Simulation summary

[r²SCAN+rVV10] methyl-functionalized amorphous SiO₂ (model of SiOCH) with 2.8 Si-CH₃/nm² and 1.4 OH/nm², reaction O-[C3H9Si]* + Mn(iPr-amd)2 → O-Mn(iPr-amd)* + [C3H9Si]iPr-amd (Mn(iPr-amd)2 = bis(N,N'-diisopropylacetamidinato)manganese) at a full inhibitor layer of (dimethylamino)trimethylsilane (bound by SiMe3(NMe2) + H* → SiC3H9* + C2H7N; 0.7 per nm²), 1.45 nm² surface unit cell (remark: one patch of a glass that a learned potential made; the slab may have a lower form): Bader charge of the reacting O atom at the transition state = -1.67 e, Bader charge of the reacting Si atom at the transition state = 2.99 e, Bader charge of the reacting Mn atom at the transition state = 1.41 e, Bader charge of the reacting N atom at the transition state = -1.30 e
[transition-state theory on r²SCAN+rVV10] clean TiN (100) facet, reaction [CH3O]* + Mo(CO)6 → [CH3O]Mo(CO)5* + CO at a full inhibitor layer of trimethoxy(phenyl)silane (bound by SiPh(OMe)3 → SiC8H11O2* + CH3O*; 1.1 per nm²), surface cell area 1.78 nm², p = 10 Pa (remark: not checked against measurements; an unconfirmed saddle; with estimated vibrations): log10 of the rate constant of the reaction from the adsorbed state in s⁻¹ (250 °C) = -2.4
[transition-state theory on rev-vdW-DF2//r²SCAN+rVV10] bare W(110) slab, TaCl5 adsorbed on a full inhibitor layer of aniline (bound by aniline → C6H6N* + ½ H2; 2.7 per nm²), 1.48 nm² surface unit cell (remark: not checked against measurements; with estimated vibrations): Arrhenius activation energy of molecular desorption (400 °C) = 0.91 eV, log10 of the rate constant of molecular desorption in s⁻¹ (250 °C) = 9.0, log10 of the rate constant of molecular desorption in s⁻¹ (400 °C) = 11.0, log10 of the rate constant of molecular desorption in s⁻¹ (550 °C) = 12.2
[r²SCAN+rVV10] bare Ru(0001) slab, reaction Ru(EtCp)2 → C14H17Ru* + H* (by C-H scission; Ru(EtCp)2 = bis(ethylcyclopentadienyl)ruthenium) at a full inhibitor layer of FC6H4NH2 (bound by FC6H4NH2 → C6H5NF* + ½ H2; 2.5 per nm²), less one molecule per cell,, 1.57 nm² surface unit cell (remark: not checked against measurements): transition-state energy (relative to the separated reactants) = -0.45 eV, activation barrier (from the adsorbed state) = 0.65 eV, shift of the transition-state energy by the inhibitor (inhibited less uninhibited surface, each at its best site) = 1.84 eV, reaction energy (from the separated reactants to the adsorbed products) = -1.17 eV